Computed values

[r²SCAN+rVV10] BaYAgSe3(1 0 -1) slab (P2_1/m), Ba-terminated, with Se beneath: surface energy σ = 0.76 J m-2
[r²SCAN] cobalt diarsenide (CoAs2) (Pnnm), (0 0 1)-oriented surface, CoAs2-terminated, with CoAs2 beneath: surface energy σ = 1.48 J m-2
[r²SCAN] discandium carbide (Sc2C) (P-3m1), (01-13)-oriented surface, Sc-terminated, with C beneath: surface energy σ = 1.20 J m-2
[r²SCAN] PbTi2O5(0 1 1) slab (Pmmn), O-terminated, with Pb beneath: surface energy σ = 0.83 J m-2
[r²SCAN] hcp cadmium(10-10) slab (P6_3/mmc), Cd-terminated, with Cd beneath: surface energy σ = 0.60 J m-2; vs measured: Cd (phase not stated): mean surface energy = 0.67 J/m² (573 K)
[r²SCAN] Y2Mo4O15(0 1 1) slab (P2_1/c), O-terminated, with 2 O beneath: surface energy σ = 0.54 J m-2
[r²SCAN] Hf3Al4C6(10-11) slab (R-3m), C-terminated, with Hf and Al beneath: surface energy σ = 2.73 J m-2
[r²SCAN] SrCuAs (P63/mmc), (10-11) surface, ending in half a plane of Sr over Cu: surface energy σ = 0.88 J m-2